DFT results

Li₃IrH₆ (space group Im3̄m) by r2SCAN meta-GGA => formation energy -0.49 eV/atom
MgZrAs₂ (space group I4₁/amd) by r2SCAN meta-GGA => formation energy -0.96 eV/atom
ZrTaPd₆ (space group P6₃/mmc) by r2SCAN meta-GGA => formation energy -0.63 eV/atom
lanthanum orthoarsenate (space group I4₁/a) by r2SCAN meta-GGA => formation energy -2.60 eV/atom [measured: LaAsO4 (P21/c): formation enthalpy = -1556.9 kJ/mol (298 K)]
MgCoSnO₄ (space group Imma) by r2SCAN meta-GGA => formation energy -1.96 eV/atom
Y7Cr8O24 (space group Pm) by r2SCAN meta-GGA => formation energy -3.04 eV/atom
Rb6Na4Cu2BiSb3 (space group R-3m) by r²SCAN+rVV10 => formation energy -0.45 eV/atom
Cr7IrNb8O32 (space group P-1) by r²SCAN+U => formation energy -2.65 eV/atom